| Formula | Space group | Case | Functional | Result |
|---|---|---|---|---|
| WMoN2 | Pmm2 | -2% isotropic strain within the (010) plane | DFT-PBE | maximum distance from Mo to its first-shell neighbors 2.218 Å; ε_zz (z normal to the (010) plane) 1.329 % |
| WMo3S8 | Pmm2 | - | PBE+D3(BJ) | maximum distance from Mo to its first-shell neighbors 2.406 Å |